Simulation summary

When a freestanding Hf0.5Zr0.5O2 membrane with (001) faces and 2 cation layers, derived from the tetragonal P42/nmc polymorph (indexed on a 3.6 × 3.6 × 5.2 Å cell, Hf and Zr in alternate planes, in-plane lattice relaxed, with areas as cut, bare, held to its symmetry) is calculated with LDA on r2SCAN+rVV10 geometries (remark: not checked against measurements; keeps its phase only while its symmetry is held), the surface energy σ (mean of both faces) is 0.97 J/m², the energy with respect to the bulk monoclinic (P21/c) phase is 857.5 meV per cation and the absolute vacuum-level difference between the two surfaces is 0.00 eV.
When a vacuum-separated HfO2 (010) slab containing 6 cation planes and constructed from the non-centrosymmetric orthorhombic structure (space group Pca2_1) (P ∥ c, 2 HCl(ads) per face, 26 Å² cell) is calculated with one-shot HSE06 on r2SCAN+rVV10 orbitals and geometries (remark: not checked against measurements), the surface energy σ (mean of both faces, relative to the crystal and free HCl at 0 K) is -0.13 J/m², the energy measured from the monoclinic (P21/c) bulk and a reservoir of free HCl at 0 K is 35.1 meV per cation, the total energy of the corresponding bulk phase relative to the bulk m-phase (P21/c) is 71.9 meV per cation and the binding energy per adsorbed HCl relative to the pristine film (negative for favorable binding) is -1.699 eV.